Sc4C3 [I-43d], Bi substituting for Sc, 1 in 16 | DFT-r2SCAN | length of lattice vector a: 7.280 Å | mean dopant-site bond length (CN = 3): 2.334 Å | volume change per atom: 2.558 %
WPd7 [I4/mmm] | DFT-r2SCAN | length of lattice vector a: 3.927 Å | lattice parameter c: 15.46 Å
ordered HgS0.25Te0.75 [P-4m2] | DFT-r2SCAN | length of lattice vector a: 4.575 Å | lattice parameter c: 12.66 Å
Rb2ZrCl2I4 [C2/m], Nb_Zr, 1 out of 4 | DFT-HSE06 | length of lattice vector a: 13.14 Å | lattice parameter b: 8.281 Å | lattice parameter c: 6.731 Å | mean dopant-site bond length (CN = 2): 2.357 Å | volume change per atom: -0.497 %